| compound | symmetry | system | method | remark | result |
|---|---|---|---|---|---|
| AuIrBa$_6$ | P2$_1$/m | no spin | r2SCAN | - | average volume per atom 46 Å3/atom |
| Zn$_6$Au$_4$Ba | P$\bar{6}$m2 | - | RPBE | −1.00 eV on another face | DFT-RPBE adsorption energy of atomic chlorine minus that of OH -0.772 eV |
| orthorhombic gadolinium manganite | - | - | r2SCAN+U+rVV10, without spin-orbit coupling, averaged at 300 K, over all directions | - | direction-averaged hole mass 2.59 m₀ |
| GaPr$_3$O$_6$ | Cmc2$_1$ | - | HSE06 with spin-orbit coupling where it matters, at 300 K | without spin-orbit coupling | conduction-band DOS effective mass from HSE06 0.47 m₀ |
| SnTi$_4$C$_3$ | P6$_3$/mmc | - | r2SCAN+rVV10 | - | elastic shear modulus 141 GPa; elastic modulus 339 GPa |
| Ir2Hg2B | Cmcm | - | HSE06 | - | calculated bandgap energy 0.0 eV |
| Al$_{15}$GaCu$_{16}$Se$_{24}$S$_8$ | P1 | - | B3LYP | - | calculated fundamental gap including spin–orbit effects 2.52 eV; ρ 4.29 g cm⁻³; E$_{compound}$ − E$_{competing}$ phases 7 meV per atom |
| diopside (CaMgSi2O6) | C2/c | - | r2SCAN | - | 58.4 nm reflectivity calculated with time-dependent DFT 14.2 %; 30.4 nm reflectivity calculated with time-dependent DFT 1.61 %; TDDFT absorption depth at 58.4 nm 6.7 nm; TDDFT absorption depth at 30.4 nm 17.2 nm |
| CsCl-type ZnLa | Pm$\bar{3}$m | - | r2SCAN | - | average energy of a set of vacancies 1.25 eV |
| ScPd2Sb | Fm-3m | - | r2SCAN | - | E$_f$ -0.8 eV per atom |
| RbPbI3 | Pnma | - | r2SCAN+rVV10 | - | E$_{ST}$(h⁺) 0.187 eV; separation between the STH level and the top of the valence band 1.06 eV |
| Ti$_4$SrBa$_3$O$_{12}$ | I4mm | - | r2SCANh | - | average volume per atom 13 Å3/atom |